Zr₄NiSi₄ (C2/m), neutral vacancy on the silicon sublattice (9-fold site), 27-atom cell
functional: DFT-HSE06
remark: doubtful: the average over energy may be far from the value at the Fermi level itself, and can even change the other way
D(E) averaged from about 0.4 eV below to about 0.4 eV above E_F: 0.438 states/eV per atom